Relaxed structures from a DFT study of W at the coincidence interface of Cu(111) with Ta-terminated WC-type TaN(0001)

They can include metastable forms and reference structures, such as a clean host or a free molecule. Learned potentials proposed many of the starting structures, and made any amorphous part.

A periodic cell (Cu83N27Ta36W), relaxed in r2SCAN with the first 30 atoms held:
147
Lattice="7.5849 4.3791 0 -7.5849 4.3791 0 0 0 25.7241" pbc="T T T"
N 2.486 1.462 21.23
N -0.05 2.927 21.23
N 5.007 2.927 21.23
N -2.579 4.377 21.23
N 2.478 4.377 21.23
N 7.535 4.377 21.23
N -0.042 5.841 21.23
N 5.015 5.841 21.23
N 2.478 7.306 21.23
Ta -0.865 1.463 22.699
Ta -3.431 2.9 22.699
Ta 1.626 2.899 22.699
Ta -5.96 4.403 22.699
Ta -0.904 4.404 22.699
Ta 4.153 4.404 22.699
Ta -3.393 5.842 22.699
Ta 1.664 5.842 22.699
Ta -0.902 7.279 22.699
Cu -1.906 1.466 25.014
Cu 0.795 1.462 24.975
Cu -5.442 3.501 25.014
Cu -0.385 3.5 25.014
Cu 4.672 3.501 25.014
Cu -2.908 3.8 25.014
Cu 2.149 3.8 25.014
Cu -4.434 5.844 25.014
Cu -1.733 5.841 24.975
Cu 0.622 5.845 25.014
Cu 3.324 5.841 24.975
Cu -0.38 8.179 25.014
Cu -0.481 0.777 1.361
Cu -4.218 2.923 1.362
Cu -1.73 2.928 1.354
Cu 0.839 2.923 1.362
Cu 3.326 2.929 1.354
Cu -5.547 5.086 1.364
Cu -0.491 5.086 1.363
Cu 4.566 5.086 1.363
Cu -3.007 5.156 1.364
Cu 2.048 5.156 1.36
Cu -1.689 7.3 1.361
Cu 0.799 7.308 1.357
Cu -2.987 2.198 3.424
Cu -0.458 2.213 3.422
Cu 2.071 2.197 3.422
Cu -6.794 4.393 3.426
Cu -4.256 4.394 3.423
Cu -1.735 4.391 3.424
Cu 0.801 4.397 3.418
Cu 3.321 4.394 3.422
Cu 5.858 4.394 3.417
Cu -2.989 6.591 3.421
Cu -0.459 6.576 3.425
Cu 2.069 6.59 3.42
Cu -1.715 1.482 5.477
Cu 0.809 1.481 5.483
Cu -5.52 3.669 5.482
Cu -2.989 3.669 5.487
Cu -0.458 3.675 5.482
Cu 2.069 3.67 5.477
Cu 4.597 3.675 5.479
Cu -4.25 5.862 5.485
Cu -1.729 5.86 5.476
Cu 0.809 5.863 5.485
Cu 3.334 5.861 5.48
Cu -0.462 8.046 5.488
Cu -0.441 0.75 7.541
Cu -4.258 2.942 7.544
Cu -1.711 2.952 7.545
Cu 0.808 2.952 7.538
Cu 3.337 2.953 7.543
Cu -5.507 5.135 7.54
Cu 2.078 5.133 7.542
Cu -0.462 5.151 7.533
Cu 4.616 5.151 7.532
Cu -1.736 7.326 7.544
Cu -2.987 5.133 7.55
Cu 0.807 7.325 7.562
Cu -0.446 2.189 9.597
Cu 2.06 2.246 9.593
Cu -2.986 2.264 9.596
Cu -6.726 4.416 9.627
Cu -4.246 4.392 9.612
Cu -1.7 4.43 9.604
Cu 0.781 4.419 9.587
Cu 3.399 4.433 9.589
Cu 5.894 4.424 9.594
Cu -3.01 6.573 9.623
Cu -0.494 6.646 9.61
Cu 2.062 6.554 9.623
Cu -1.822 1.507 11.653
Cu -5.425 3.524 11.694
Cu -0.413 3.562 11.652
Cu 4.766 3.582 11.671
Cu -2.895 3.826 11.713
Cu -4.392 5.811 11.675
Cu -1.728 5.882 11.739
Cu 0.625 5.913 11.675
Cu 3.433 5.943 11.731
Cu -0.347 8.221 11.719
Cu 0.823 1.515 11.752
W 2.176 3.834 11.771
Ta -0.88 1.444 14.01
Ta -3.431 2.905 14.025
Ta -5.965 4.384 14.017
Ta -0.895 4.399 14.012
Ta 4.141 4.385 14.007
Ta -3.394 5.844 14.012
Ta 1.663 5.82 13.999
Ta -0.896 7.284 14.024
Ta 1.61 2.878 14.071
N 2.498 1.443 15.504
N -0.074 2.926 15.504
N 5.005 2.921 15.489
N -2.577 4.379 15.476
N 2.477 4.373 15.485
N 7.533 4.373 15.485
N -0.042 5.836 15.485
N 5.01 5.838 15.486
N 2.479 7.301 15.486
Ta -0.895 1.459 16.912
Ta -3.42 2.918 16.91
Ta 1.635 2.916 16.924
Ta -5.946 4.376 16.912
Ta -0.893 4.379 16.911
Ta 4.165 4.378 16.912
Ta -3.418 5.837 16.912
Ta 1.637 5.838 16.91
Ta -0.891 7.296 16.911
N 2.482 1.458 18.363
N -0.051 2.92 18.362
N 5.008 2.92 18.361
N -2.577 4.379 18.36
N 2.48 4.38 18.361
N 7.536 4.378 18.361
N -0.047 5.839 18.36
N 5.008 5.839 18.36
N 2.48 7.298 18.359
Ta -0.891 1.46 19.806
Ta -3.419 2.921 19.806
Ta 1.638 2.921 19.808
Ta -5.947 4.379 19.807
Ta -0.891 4.38 19.806
Ta 4.166 4.38 19.806
Ta -3.419 5.84 19.807
Ta 1.637 5.84 19.806
Ta -0.89 7.3 19.806

A periodic cell (Cu83N27Ta36W), relaxed in r2SCAN with the first 30 atoms held:
147
Lattice="7.5849 4.3791 0 -7.5849 4.3791 0 0 0 25.7241" pbc="T T T"
N 2.486 1.462 21.23
N -0.05 2.927 21.23
N 5.007 2.927 21.23
N -2.579 4.377 21.23
N 2.478 4.377 21.23
N 7.535 4.377 21.23
N -0.042 5.841 21.23
N 5.015 5.841 21.23
N 2.478 7.306 21.23
Ta -0.865 1.463 22.699
Ta -3.431 2.9 22.699
Ta 1.626 2.899 22.699
Ta -5.96 4.403 22.699
Ta -0.904 4.404 22.699
Ta 4.153 4.404 22.699
Ta -3.393 5.842 22.699
Ta 1.664 5.842 22.699
Ta -0.902 7.279 22.699
Cu -1.906 1.466 25.014
Cu 0.795 1.462 24.975
Cu -5.442 3.501 25.014
Cu -0.385 3.5 25.014
Cu 4.672 3.501 25.014
Cu -2.908 3.8 25.014
Cu 2.149 3.8 25.014
Cu -4.434 5.844 25.014
Cu -1.733 5.841 24.975
Cu 0.622 5.845 25.014
Cu 3.324 5.841 24.975
Cu -0.38 8.179 25.014
Cu -0.474 0.766 1.362
Cu -4.212 2.912 1.359
Cu -1.726 2.918 1.355
Cu 0.844 2.91 1.361
Cu 3.333 2.917 1.354
Cu -5.543 5.076 1.362
Cu -3.003 5.145 1.362
Cu -0.485 5.074 1.362
Cu 2.052 5.145 1.361
Cu 4.572 5.073 1.361
Cu -1.684 7.29 1.361
Cu 0.804 7.296 1.355
Cu -2.978 2.175 3.421
Cu -0.451 2.191 3.421
Cu 2.081 2.176 3.421
Cu -6.783 4.37 3.422
Cu -4.246 4.374 3.416
Cu -1.726 4.371 3.424
Cu 0.81 4.372 3.416
Cu 3.33 4.372 3.422
Cu 5.868 4.373 3.417
Cu -2.978 6.569 3.423
Cu -0.449 6.555 3.423
Cu 2.08 6.569 3.42
Cu -1.707 1.449 5.481
Cu 0.819 1.449 5.473
Cu -5.501 3.641 5.48
Cu -2.979 3.636 5.478
Cu -0.447 3.639 5.482
Cu 2.081 3.638 5.482
Cu 4.613 3.644 5.477
Cu -4.236 5.83 5.48
Cu -1.709 5.828 5.485
Cu 0.824 5.825 5.476
Cu 3.348 5.827 5.484
Cu -0.444 8.016 5.482
Cu -0.432 0.712 7.539
Cu -4.241 2.902 7.546
Cu -1.711 2.909 7.539
Cu 0.821 2.902 7.537
Cu 3.363 2.913 7.536
Cu -5.492 5.1 7.535
Cu -2.97 5.091 7.539
Cu -0.43 5.092 7.537
Cu 4.626 5.104 7.549
Cu -1.702 7.29 7.537
Cu 0.83 7.274 7.537
Cu 2.098 5.084 7.551
Cu -2.991 2.203 9.614
Cu -0.452 2.152 9.592
Cu 2.092 2.198 9.582
Cu 0.838 4.347 9.608
Cu -6.721 4.352 9.586
Cu -4.23 4.355 9.604
Cu -1.677 4.373 9.594
Cu 3.409 4.371 9.618
Cu 5.899 4.361 9.61
Cu -2.951 6.534 9.59
Cu 2.083 6.509 9.62
Cu -0.449 6.552 9.586
Cu -4.271 5.826 11.611
Cu -0.361 8.03 11.634
Cu -1.861 1.429 11.677
Cu -5.395 3.484 11.704
Cu 4.732 3.507 11.7
Cu -0.412 3.563 11.655
Cu -2.889 3.758 11.682
Cu 2.2 3.758 11.689
Cu -1.691 5.815 11.733
Cu 0.689 5.78 11.668
Cu 3.361 5.816 11.745
W 0.838 1.434 11.834
Ta -0.877 1.461 14.026
Ta -3.438 2.898 14.02
Ta 1.618 2.915 14.031
Ta -5.954 4.399 14.036
Ta -0.912 4.411 14.012
Ta 4.145 4.408 14.024
Ta -3.394 5.846 14.006
Ta 1.665 5.847 14.018
Ta -0.915 7.28 14.008
N 2.48 1.467 15.488
N -0.056 2.928 15.489
N 5.003 2.926 15.483
N -2.581 4.384 15.482
N 2.48 4.389 15.495
N 7.531 4.38 15.488
N -0.051 5.845 15.482
N 5 5.844 15.493
N 2.481 7.297 15.497
Ta -0.896 1.464 16.916
Ta -3.421 2.925 16.913
Ta 1.636 2.926 16.917
Ta -5.949 4.382 16.918
Ta -0.894 4.384 16.911
Ta 4.164 4.382 16.914
Ta -3.422 5.843 16.91
Ta 1.633 5.843 16.913
Ta -0.893 7.303 16.911
N 2.48 1.464 18.36
N -0.051 2.924 18.36
N 5.007 2.923 18.36
N -2.578 4.383 18.36
N 2.479 4.384 18.36
N 7.534 4.382 18.36
N -0.05 5.843 18.36
N 5.007 5.843 18.36
N 2.479 7.302 18.36
Ta -0.892 1.463 19.807
Ta -3.419 2.923 19.807
Ta 1.637 2.923 19.807
Ta -5.948 4.382 19.807
Ta -0.891 4.382 19.807
Ta 4.166 4.381 19.807
Ta -3.42 5.842 19.806
Ta 1.636 5.842 19.807
Ta -0.891 7.302 19.806

A periodic cell (Cu83N27Ta36W), relaxed in r2SCAN with the first 30 atoms held:
147
Lattice="7.5849 4.3791 0 -7.5849 4.3791 0 0 0 25.7241" pbc="T T T"
N 2.486 1.462 21.23
N -0.05 2.927 21.23
N 5.007 2.927 21.23
N -2.579 4.377 21.23
N 2.478 4.377 21.23
N 7.535 4.377 21.23
N -0.042 5.841 21.23
N 5.015 5.841 21.23
N 2.478 7.306 21.23
Ta -0.865 1.463 22.699
Ta -3.431 2.9 22.699
Ta 1.626 2.899 22.699
Ta -5.96 4.403 22.699
Ta -0.904 4.404 22.699
Ta 4.153 4.404 22.699
Ta -3.393 5.842 22.699
Ta 1.664 5.842 22.699
Ta -0.902 7.279 22.699
Cu -1.906 1.466 25.014
Cu 0.795 1.462 24.975
Cu -5.442 3.501 25.014
Cu -0.385 3.5 25.014
Cu 4.672 3.501 25.014
Cu -2.908 3.8 25.014
Cu 2.149 3.8 25.014
Cu -4.434 5.844 25.014
Cu -1.733 5.841 24.975
Cu 0.622 5.845 25.014
Cu 3.324 5.841 24.975
Cu -0.38 8.179 25.014
Cu -0.482 0.77 1.364
Cu -4.22 2.914 1.362
Cu -1.735 2.923 1.354
Cu 0.838 2.916 1.362
Cu 3.326 2.919 1.354
Cu -5.551 5.081 1.363
Cu -0.494 5.079 1.363
Cu 4.564 5.081 1.364
Cu -3.009 5.15 1.362
Cu 2.045 5.151 1.362
Cu -1.693 7.295 1.364
Cu 0.799 7.304 1.354
Cu -2.992 2.184 3.426
Cu -0.469 2.204 3.417
Cu 2.064 2.186 3.425
Cu -6.797 4.382 3.427
Cu -4.26 4.383 3.411
Cu -1.739 4.381 3.427
Cu 0.796 4.382 3.424
Cu 3.316 4.373 3.418
Cu 5.852 4.383 3.425
Cu -2.991 6.578 3.426
Cu -0.455 6.568 3.418
Cu 2.066 6.577 3.426
Cu -1.731 1.467 5.489
Cu 0.786 1.471 5.474
Cu 2.061 3.647 5.492
Cu 4.591 3.648 5.49
Cu -5.521 3.654 5.476
Cu -2.995 3.652 5.475
Cu -0.469 3.659 5.492
Cu -4.256 5.842 5.474
Cu -1.715 5.849 5.474
Cu 0.807 5.844 5.491
Cu 3.329 5.826 5.475
Cu -0.461 8.033 5.49
Cu -0.471 0.735 7.547
Cu -4.26 2.902 7.522
Cu -5.537 5.128 7.522
Cu -2.972 5.119 7.521
Cu 4.596 5.106 7.548
Cu -1.724 7.308 7.548
Cu -1.733 2.927 7.557
Cu 0.783 2.929 7.554
Cu 3.327 2.917 7.557
Cu -0.451 5.124 7.554
Cu 2.068 5.096 7.554
Cu 0.807 7.304 7.558
Cu -2.993 2.179 9.615
Cu -0.478 2.162 9.624
Cu 2.027 2.243 9.629
Cu -6.797 4.389 9.616
W -4.258 4.381 9.625
Cu -1.668 4.388 9.63
Cu 0.799 4.382 9.631
Cu 3.361 4.385 9.624
Cu 5.856 4.381 9.624
Cu 2.039 6.514 9.632
Cu -2.982 6.577 9.616
Cu -0.485 6.598 9.624
Cu 0.791 1.437 11.741
Cu -1.879 1.451 11.696
Cu -5.451 3.475 11.732
Cu -0.354 3.495 11.714
Cu 4.676 3.525 11.699
Cu -2.873 3.797 11.73
Cu 2.145 3.823 11.713
Cu 0.609 5.822 11.713
Cu 3.352 5.847 11.741
Cu -4.446 5.87 11.73
Cu -1.747 5.857 11.741
Cu -0.395 8.163 11.697
Ta -0.862 1.47 14.012
Ta -3.436 2.895 14.021
Ta 1.624 2.901 14.025
Ta -5.962 4.411 14.022
Ta -0.902 4.404 14.025
Ta 4.145 4.401 14.013
Ta -3.386 5.84 14.022
Ta 1.664 5.84 14.025
Ta -0.897 7.273 14.012
N 2.488 1.465 15.491
N -0.052 2.928 15.49
N 5.008 2.924 15.484
N -2.578 4.374 15.49
N 2.478 4.375 15.49
N 7.537 4.38 15.484
N -0.04 5.842 15.49
N 5.011 5.842 15.484
N 2.475 7.307 15.49
Ta -0.892 1.462 16.91
Ta -3.419 2.922 16.913
Ta 1.638 2.922 16.914
Ta -5.946 4.382 16.913
Ta -0.89 4.381 16.914
Ta 4.168 4.38 16.91
Ta -3.419 5.841 16.913
Ta 1.637 5.841 16.914
Ta -0.89 7.303 16.91
N 2.482 1.462 18.36
N -0.048 2.922 18.36
N 5.009 2.923 18.358
N -2.576 4.381 18.36
N 2.481 4.381 18.36
N 7.537 4.381 18.358
N -0.047 5.842 18.36
N 5.01 5.841 18.358
N 2.481 7.302 18.36
Ta -0.891 1.462 19.806
Ta -3.418 2.922 19.806
Ta 1.638 2.922 19.807
Ta -5.946 4.381 19.806
Ta -0.89 4.381 19.807
Ta 4.167 4.381 19.806
Ta -3.419 5.841 19.806
Ta 1.638 5.841 19.807
Ta -0.89 7.302 19.806

A periodic cell (Cu83N27Ta36W), relaxed in r2SCAN with the first 30 atoms held:
147
Lattice="7.5849 4.3791 0 -7.5849 4.3791 0 0 0 25.7241" pbc="T T T"
N 2.486 1.462 21.23
N -0.05 2.927 21.23
N 5.007 2.927 21.23
N -2.579 4.377 21.23
N 2.478 4.377 21.23
N 7.535 4.377 21.23
N -0.042 5.841 21.23
N 5.015 5.841 21.23
N 2.478 7.306 21.23
Ta -0.865 1.463 22.699
Ta -3.431 2.9 22.699
Ta 1.626 2.899 22.699
Ta -5.96 4.403 22.699
Ta -0.904 4.404 22.699
Ta 4.153 4.404 22.699
Ta -3.393 5.842 22.699
Ta 1.664 5.842 22.699
Ta -0.902 7.279 22.699
Cu -1.906 1.466 25.014
Cu 0.795 1.462 24.975
Cu -5.442 3.501 25.014
Cu -0.385 3.5 25.014
Cu 4.672 3.501 25.014
Cu -2.908 3.8 25.014
Cu 2.149 3.8 25.014
Cu -4.434 5.844 25.014
Cu -1.733 5.841 24.975
Cu 0.622 5.845 25.014
Cu 3.324 5.841 24.975
Cu -0.38 8.179 25.014
Cu -0.489 0.754 1.361
Cu -4.228 2.898 1.361
Cu -1.74 2.903 1.355
Cu 0.826 2.899 1.362
Cu 3.317 2.906 1.355
Cu -5.559 5.06 1.361
Cu -3.023 5.133 1.361
Cu -0.502 5.061 1.361
Cu 2.036 5.129 1.362
Cu 4.555 5.062 1.361
Cu -1.701 7.275 1.362
Cu 0.787 7.284 1.356
Cu -3.008 2.151 3.425
Cu -0.481 2.166 3.425
Cu 2.049 2.152 3.414
Cu -6.813 4.345 3.425
Cu -4.278 4.346 3.419
Cu -1.762 4.349 3.416
Cu 3.302 4.348 3.424
Cu 0.777 4.35 3.42
Cu 5.842 4.351 3.411
Cu -3.008 6.545 3.424
Cu -0.48 6.53 3.425
Cu 2.049 6.539 3.417
Cu -1.746 1.416 5.484
Cu 0.775 1.414 5.476
Cu -5.547 3.592 5.473
Cu -3.023 3.602 5.487
Cu -0.503 3.614 5.472
Cu 2.037 3.601 5.473
Cu 4.578 3.613 5.472
Cu -4.28 5.792 5.473
Cu -1.759 5.795 5.486
Cu 0.779 5.79 5.486
Cu 3.304 5.789 5.488
Cu -0.487 7.982 5.487
Cu -1.772 2.861 7.548
Cu 0.739 2.871 7.522
Cu 3.319 2.867 7.519
Cu -5.551 5.036 7.521
Cu -3.028 5.038 7.549
Cu -0.503 5.06 7.541
Cu 4.573 5.06 7.545
Cu -1.758 7.24 7.548
Cu -0.491 0.661 7.551
Cu -4.301 2.847 7.552
Cu 2.035 5.032 7.552
Cu 0.77 7.222 7.55
Cu -3.053 2.137 9.62
Cu -0.553 2.073 9.621
W 2.011 2.144 9.624
Cu -6.803 4.276 9.609
Cu -4.295 4.274 9.628
Cu -1.729 4.306 9.61
Cu 0.723 4.34 9.623
Cu 3.344 4.334 9.618
Cu 5.8 4.299 9.623
Cu -3.015 6.444 9.62
Cu -0.528 6.518 9.622
Cu 2.007 6.452 9.627
Cu -1.951 1.347 11.724
Cu -5.525 3.405 11.719
Cu -0.44 3.416 11.717
Cu 4.572 3.401 11.714
Cu -2.95 3.693 11.661
Cu 2.082 3.74 11.69
Cu 0.551 5.75 11.733
Cu -1.8 5.755 11.748
Cu 3.285 5.772 11.744
Cu -0.461 8.086 11.659
Cu 0.728 1.362 11.756
Cu -4.497 5.673 11.775
Ta -0.871 1.478 14.035
Ta -3.431 2.911 14.013
Ta 1.63 2.899 14.007
Ta -5.944 4.419 14.025
Ta -0.894 4.413 14.018
Ta 4.166 4.419 14.02
Ta -3.385 5.856 14.049
Ta 1.664 5.855 14.023
Ta -0.9 7.285 14.008
N 2.493 1.47 15.496
N -0.045 2.936 15.486
N 5.014 2.938 15.492
N -2.574 4.386 15.494
N 2.482 4.385 15.484
N 7.538 4.387 15.488
N -0.038 5.85 15.487
N 5.015 5.851 15.492
N 2.482 7.316 15.489
Ta -0.887 1.469 16.915
Ta -3.415 2.929 16.913
Ta 1.642 2.929 16.911
Ta -5.944 4.388 16.915
Ta -0.887 4.388 16.913
Ta 4.169 4.388 16.913
Ta -3.414 5.849 16.919
Ta 1.641 5.848 16.912
Ta -0.886 7.309 16.911
N 2.483 1.468 18.361
N -0.044 2.927 18.36
N 5.013 2.928 18.361
N -2.573 4.385 18.361
N 2.482 4.385 18.359
N 7.539 4.385 18.36
N -0.045 5.847 18.359
N 5.011 5.847 18.36
N 2.483 7.306 18.36
Ta -0.889 1.465 19.807
Ta -3.417 2.924 19.807
Ta 1.64 2.925 19.807
Ta -5.945 4.383 19.807
Ta -0.888 4.383 19.807
Ta 4.168 4.383 19.807
Ta -3.418 5.844 19.808
Ta 1.639 5.843 19.806
Ta -0.888 7.303 19.807

A periodic cell (Cu84N27Ta36W), relaxed in r2SCAN with the first 30 atoms held:
148
Lattice="7.5849 4.3791 0 -7.5849 4.3791 0 0 0 25.7241" pbc="T T T"
N 2.486 1.462 21.23
N -0.05 2.927 21.23
N 5.007 2.927 21.23
N -2.579 4.377 21.23
N 2.478 4.377 21.23
N 7.535 4.377 21.23
N -0.042 5.841 21.23
N 5.015 5.841 21.23
N 2.478 7.306 21.23
Ta -0.865 1.463 22.699
Ta -3.431 2.9 22.699
Ta 1.626 2.899 22.699
Ta -5.96 4.403 22.699
Ta -0.904 4.404 22.699
Ta 4.153 4.404 22.699
Ta -3.393 5.842 22.699
Ta 1.664 5.842 22.699
Ta -0.902 7.279 22.699
Cu -1.906 1.466 25.014
Cu 0.795 1.462 24.975
Cu -5.442 3.501 25.014
Cu -0.385 3.5 25.014
Cu 4.672 3.501 25.014
Cu -2.908 3.8 25.014
Cu 2.149 3.8 25.014
Cu -4.434 5.844 25.014
Cu -1.733 5.841 24.975
Cu 0.622 5.845 25.014
Cu 3.324 5.841 24.975
Cu -0.38 8.179 25.014
Cu -0.486 0.79 1.342
Cu -4.222 2.935 1.346
Cu -1.735 2.939 1.338
Cu 0.838 2.932 1.349
Cu 3.324 2.938 1.342
Cu -5.551 5.098 1.347
Cu 4.556 5.096 1.345
Cu -3.011 5.168 1.345
Cu 2.043 5.168 1.346
Cu -1.69 7.312 1.345
Cu 0.793 7.319 1.336
Cu -0.495 5.092 1.35
Cu -2.999 2.218 3.389
Cu -0.467 2.231 3.391
Cu 2.068 2.219 3.4
Cu -6.801 4.415 3.385
Cu -4.261 4.418 3.389
Cu -1.742 4.406 3.4
Cu 0.797 4.411 3.395
Cu 3.311 4.411 3.399
Cu 5.843 4.415 3.377
Cu -2.99 6.607 3.393
Cu -0.465 6.591 3.391
Cu 2.058 6.613 3.39
Cu -1.743 1.509 5.424
Cu 0.803 1.514 5.432
Cu -5.528 3.711 5.429
Cu -3.004 3.695 5.442
Cu -0.462 3.692 5.448
Cu 4.585 3.696 5.437
Cu -4.248 5.891 5.449
Cu -1.727 5.874 5.443
Cu 0.796 5.882 5.442
Cu 3.31 5.891 5.433
Cu -0.482 8.082 5.408
Cu 2.064 3.695 5.458
Cu -0.466 0.812 7.439
Cu 0.774 7.381 7.433
Cu -4.283 2.984 7.481
Cu -1.743 2.976 7.479
Cu 0.816 2.987 7.514
Cu 3.342 2.982 7.522
Cu -0.457 5.147 7.515
Cu -5.505 5.197 7.492
Cu -2.985 5.151 7.507
Cu 2.052 5.159 7.507
Cu 4.56 5.175 7.463
Cu -1.731 7.345 7.46
Cu 5.857 4.471 9.415
Cu -3.053 2.259 9.527
Cu -0.465 2.305 9.499
Cu -6.785 4.521 9.478
Cu -2.945 6.588 9.539
Cu -0.456 6.625 9.493
Cu 1.951 6.661 9.468
Cu 2.109 2.324 9.6
Cu -4.283 4.43 9.559
Cu -1.708 4.401 9.585
Cu 0.816 4.45 9.644
Cu 3.329 4.476 9.597
Cu -0.581 0.984 11.462
Cu -1.427 7.498 11.467
Cu 4.722 4.938 11.576
Cu -2.204 2.881 11.717
Cu 0.926 7.991 11.7
Cu 1.663 1.593 11.836
Cu 3.875 2.61 11.789
Cu 0.046 3.333 11.806
Cu 2.233 4.185 11.838
Cu -1.963 5.252 11.828
Cu 0.324 5.726 11.771
W 2.915 6.552 11.768
Cu -4.152 4.533 11.918
Ta -0.874 1.471 13.979
Ta -0.881 4.375 14.049
Ta 4.141 4.364 14.022
Ta 1.636 5.823 14.047
Ta -0.888 7.276 13.982
Ta -3.42 2.916 14.053
Ta 1.635 2.902 14.069
Ta -5.939 4.361 14.053
Ta -3.419 5.834 14.093
N 2.48 1.45 15.523
N -0.05 2.912 15.499
N 5.01 2.922 15.495
N -2.57 4.388 15.523
N 2.484 4.37 15.511
N 7.538 4.373 15.481
N -0.063 5.837 15.504
N 5.011 5.825 15.488
N 2.485 7.286 15.504
Ta -0.892 1.453 16.909
Ta -3.415 2.915 16.928
Ta 1.638 2.915 16.933
Ta -5.949 4.375 16.928
Ta -0.891 4.376 16.928
Ta 4.17 4.376 16.919
Ta -3.417 5.838 16.938
Ta 1.635 5.835 16.928
Ta -0.89 7.299 16.91
N 2.48 1.457 18.375
N -0.049 2.915 18.369
N 5.012 2.921 18.368
N -2.575 4.376 18.373
N 2.482 4.378 18.37
N 7.535 4.378 18.363
N -0.049 5.84 18.367
N 5.012 5.836 18.365
N 2.481 7.296 18.37
Ta -0.891 1.459 19.809
Ta -3.418 2.919 19.812
Ta 1.638 2.92 19.814
Ta -5.947 4.378 19.812
Ta -0.89 4.379 19.813
Ta 4.167 4.379 19.811
Ta -3.418 5.839 19.815
Ta 1.638 5.839 19.812
Ta -0.89 7.3 19.809

A periodic cell (Cu84N27Ta36W), relaxed in r2SCAN with the first 30 atoms held:
148
Lattice="7.5849 4.3791 0 -7.5849 4.3791 0 0 0 25.7241" pbc="T T T"
N 2.486 1.462 21.23
N -0.05 2.927 21.23
N 5.007 2.927 21.23
N -2.579 4.377 21.23
N 2.478 4.377 21.23
N 7.535 4.377 21.23
N -0.042 5.841 21.23
N 5.015 5.841 21.23
N 2.478 7.306 21.23
Ta -0.865 1.463 22.699
Ta -3.431 2.9 22.699
Ta 1.626 2.899 22.699
Ta -5.96 4.403 22.699
Ta -0.904 4.404 22.699
Ta 4.153 4.404 22.699
Ta -3.393 5.842 22.699
Ta 1.664 5.842 22.699
Ta -0.902 7.279 22.699
Cu -1.906 1.466 25.014
Cu 0.795 1.462 24.975
Cu -5.442 3.501 25.014
Cu -0.385 3.5 25.014
Cu 4.672 3.501 25.014
Cu -2.908 3.8 25.014
Cu 2.149 3.8 25.014
Cu -4.434 5.844 25.014
Cu -1.733 5.841 24.975
Cu 0.622 5.845 25.014
Cu 3.324 5.841 24.975
Cu -0.38 8.179 25.014
Cu -0.492 0.803 1.345
Cu -4.228 2.944 1.35
Cu 0.831 2.946 1.348
Cu 3.318 2.95 1.343
Cu -1.742 2.952 1.342
Cu -5.561 5.109 1.347
Cu 4.554 5.109 1.349
Cu -3.02 5.181 1.345
Cu 2.037 5.179 1.349
Cu -1.697 7.327 1.349
Cu 0.787 7.329 1.338
Cu -0.502 5.107 1.354
Cu -3.01 2.241 3.399
Cu 2.05 2.24 3.397
Cu -0.483 2.258 3.394
Cu -6.814 4.436 3.39
Cu -4.277 4.439 3.387
Cu -1.759 4.435 3.402
Cu 0.78 4.432 3.399
Cu 3.302 4.433 3.398
Cu 5.836 4.441 3.391
Cu -3 6.636 3.396
Cu -0.474 6.618 3.397
Cu 2.044 6.63 3.393
Cu 0.768 1.546 5.431
Cu -1.761 1.551 5.443
Cu -5.545 3.73 5.431
Cu -3.023 3.733 5.447
Cu 4.577 3.738 5.45
Cu -4.267 5.928 5.429
Cu -1.737 5.925 5.449
Cu 0.777 5.91 5.45
Cu 3.295 5.917 5.44
Cu -0.491 8.112 5.433
Cu -0.497 3.734 5.459
Cu 2.042 3.728 5.452
Cu -5.537 5.229 7.435
Cu -0.523 0.843 7.467
Cu -4.291 3.013 7.49
Cu -1.769 3.025 7.52
Cu 0.762 3.024 7.495
Cu 3.323 3.038 7.495
Cu -2.989 5.226 7.473
Cu -0.487 5.221 7.534
Cu 2.032 5.205 7.511
Cu 4.547 5.229 7.502
Cu -1.746 7.42 7.509
Cu 0.761 7.396 7.465
Cu -6.832 4.538 9.409
Cu -4.248 4.53 9.431
Cu 2.083 2.356 9.494
Cu -2.999 6.672 9.544
Cu 1.966 6.714 9.525
Cu -3.055 2.338 9.62
Cu -0.479 2.256 9.568
Cu -1.724 4.447 9.572
Cu 0.774 4.505 9.573
Cu 5.747 4.518 9.582
Cu 3.293 4.559 9.593
Cu -0.546 6.741 9.617
Cu -5.583 4.107 11.381
Cu -3.252 3.827 11.641
Cu -4.21 5.991 11.574
Cu 1.112 2.09 11.65
Cu -1.125 2.913 11.796
Cu 5.139 3.178 11.791
W 7.163 4.616 11.769
Cu -1.578 5.441 11.758
Cu 4.869 5.573 11.809
Cu 2.743 6.313 11.776
Cu 0.429 6.702 11.829
Cu 2.872 3.922 11.86
Cu 0.641 4.424 11.935
Ta -5.957 4.359 13.949
Ta -3.412 2.884 14.023
Ta -3.398 5.818 14.014
Ta -0.908 7.3 14.033
Ta -0.897 1.468 14.053
Ta 1.656 2.891 14.051
Ta -0.903 4.377 14.072
Ta 4.189 4.362 14.063
Ta 1.651 5.798 14.063
N 2.488 1.441 15.488
N -0.031 2.922 15.519
N 5.011 2.906 15.51
N -2.578 4.366 15.501
N 2.489 4.359 15.509
N 7.542 4.368 15.48
N -0.041 5.826 15.51
N 5.005 5.827 15.519
N 2.482 7.284 15.488
Ta -0.885 1.452 16.928
Ta -3.419 2.911 16.921
Ta 1.644 2.908 16.926
Ta -5.943 4.368 16.905
Ta -0.886 4.371 16.931
Ta 4.169 4.369 16.931
Ta -3.418 5.827 16.918
Ta 1.641 5.831 16.926
Ta -0.886 7.29 16.923
N 2.483 1.45 18.364
N -0.044 2.914 18.372
N 5.011 2.912 18.37
N -2.577 4.374 18.369
N 2.483 4.373 18.372
N 7.542 4.373 18.364
N -0.045 5.835 18.371
N 5.011 5.835 18.371
N 2.482 7.296 18.364
Ta -0.889 1.458 19.811
Ta -3.418 2.918 19.811
Ta 1.64 2.917 19.812
Ta -5.945 4.377 19.807
Ta -0.889 4.377 19.813
Ta 4.168 4.377 19.813
Ta -3.418 5.836 19.81
Ta 1.639 5.838 19.812
Ta -0.888 7.297 19.811
